Simulation summary

Task: estimate the r²SCAN+rVV10 on r²SCAN geometries result for brittle cleavage along a (0001) sheet of As solutes occupying Ru lattice sites in hexagonal Ru (elemental ruthenium) (space group #194) (3.95 As per nm² or 1 per 4 primitive cells of the plane, neutral cell, cut between atomic planes 2.13 Å apart) (remark: not checked against measurements; r2SCAN probably overstates the clean faces' magnetism).
Answer: change in the work of rigid separation from the pure host value, per arsenic atom -2.16 eV, rigid-block cohesive strength estimated at the separation of maximum traction in r2SCAN 34.1 GPa and relative change in peak traction compared with the pure crystal, estimated at the r2SCAN peak opening -18.7 %